Computed values

Compound  Symmetry  Case  Functional  Remark  Result
fcc Ir  Fm-3m  Ti on Ir's site next to a vacancy of Ir, in the lowest form on its migration path  r²SCAN  a rival form or path lies close; the same calculation in PBEsol missed its lab check  lowest principal elastic dipole moment (positive sign: defect expands the lattice) -12.8 eV; P2, elastic dipole tensor eigenvalue with P1 ≤ P2 ≤ P3 (positive for expansion) -10.4 eV; largest eigenvalue of the defect force-dipole tensor (positive when the defect expands the lattice) -9.6 eV
the reactant complex of the gas-phase protolysis CoCl2 + HI → CoClI + HCl  -  quartet  r2SCAN-D4//ωB97X-D3(BJ)  not checked against measurements  H(298 K) − ΣH(free reactants, 298 K) -40.9 kJ mol⁻¹
Hf₀.₅Zr₀.₅O₂:(Lu,Ta) in the polar Pca2₁ phase, on 3.12% and 3.12% of cation sites respectively  -  σ = 0, one Hf₁₅Zr₁₅LuTaO₆₄ SQS supercell, coherent polarization reversal with polar/spacer layer exchange  LDA  not checked against measurements  energy difference between the reversed and initial states at fixed dopant positions -0.3 meV per formula unit; spontaneous polarization Ps (half the switched charge along c) 56.5 μC/cm2
amorphous 4:1:1 indium-gallium-zinc oxide  -  O atom (bonded to 3 In; 2.66 Å from the defect) at an O vacancy holding two H (charge 0; as two H on metals; the missing O was bonded to 4 In; nearest metals In at 2.2 Å, In at 2.2 Å, In at 2.2 Å, In at 2.3 Å and In at 3.7 Å)  HSE06 on r2SCAN geometries  such values missed their lab check; a learned potential made the glass; includes a lasting rearrangement of the glass  oxygen-17 quadrupolar coupling C_Q 4.96 MHz